Simulation summary

Formula  Method  Interfacial energy [J/m²]
VB in contact with Si(111)  r2SCAN  1.97
V₂B₃ in contact with c-BN(001)  r2SCAN  5.28
Er₃Si₅ in contact with Si(111)  r2SCAN  0.36
WN in contact with AlGaN₂(0001)  r2SCAN  -0.37
Zr₃Ir in contact with 4H-SiC(0001)  r2SCAN  0.59
TaB₂ in contact with diamond(111)  r2SCAN  2.65
V in contact with Cd₂SeTe(001)  r2SCAN  0.17
YGa₆ in contact with InAlP₂(110)  r2SCAN  0.36
TaV₂ in contact with AlP(001)  r2SCAN  0.40
ScGa₃ in contact with c-BN(001)  r2SCAN  3.03
Zr₂Ni in contact with β-Ga₂O₃(2̄01)  r2SCAN  -5.55
PdTe in contact with Ge(001)  r2SCAN  0.57
WN on AlN(000-1)  r2SCAN  -0.02
TiCu in contact with AlP(001)  r2SCAN  -0.07
Ni₃Sn₄ in contact with Ge(111)  r2SCAN  0.72
Mg₂Er in contact with 3C-SiC(001)  r2SCAN  1.16